Simulation summary

## monoclinic BPd4 (Pm, no. 6), (001) surface plane
r2SCAN results
remark: on the B side of (001), C next to Pd, O to B, at a higher saddle than the lowest, with the bond at 1.60 Å
transition-state energy for splitting CO2 in r2SCAN: 0.39 eV